Q: What does SevenNet-0 (machine-learned potential) give for orthorhombic RuTaO$_4$ (Pmn2$_1$)?
A: The cell volume per atom is 12 Å^3/atom.